Calculated properties

According to r²SCAN+rVV10, MgK6I8 (Fm-3m) has a total magnetic moment per atom of 0.00 μB per atom.
At the r2SCAN meta-GGA level, Na7Be8MnSiO4(AsO4)7 (C2) (remark: the magnetic order is undecided) shows a total magnetic moment per atom of 0.09 μB per atom.
At the r²SCAN+U+rVV10 level, Nb2CuO6 (P2_1/c) shows a total magnetic moment per atom of 0.00 μB per atom.
At the r2SCAN meta-GGA level, Nb7Cs2O18 (P-3m1) (remark: the magnetic order is undecided) shows a total magnetic moment per atom of 0.01 μB per atom.
At the r2SCAN meta-GGA level, Sn3Zr4SiTe4 (P-42m) shows a total magnetic moment per atom of 0.00 μB per atom.
According to r²SCAN+rVV10, Rb3Hg2F7 (Cmcm) has a total magnetic moment per atom of 0.00 μB per atom.
At the r2SCAN meta-GGA level, Ag35Ac (P-6m2) shows a total magnetic moment per atom of 0.00 μB per atom.
According to r²SCAN+rVV10, W2CsO6F (C2) has a total magnetic moment per atom of 0.00 μB per atom.
At the r²SCAN+rVV10 level, SiO2 (P2/c) shows a total magnetic moment per atom of 0.00 μB per atom.
According to r²SCAN+rVV10, AlIn2Mg3P3Se2S (Pmc2_1) has a total magnetic moment per atom of 0.00 μB per atom.
According to r²SCANh, In4AsP3 (I-42m) has a total magnetic moment per atom of 0.00 μB per atom.
According to r2SCAN meta-GGA, ZrHf2O (Cc) has a total magnetic moment per atom of 0.00 μB per atom.
At the HSE06 hybrid DFT level, RhCr2GaO6 (C2/c) shows a total magnetic moment per atom of 0.00 μB per atom.
At the r2SCAN meta-GGA level, CoLi2N (P6/mmm) shows a total magnetic moment per atom of 0.00 μB per atom.
At the r2SCAN meta-GGA level, Sc3Sb2Se (Immm) shows a total magnetic moment per atom of 0.00 μB per atom.
According to r2SCAN meta-GGA, ZrHf2O6 (P-31m) has a total magnetic moment per atom of 0.00 μB per atom.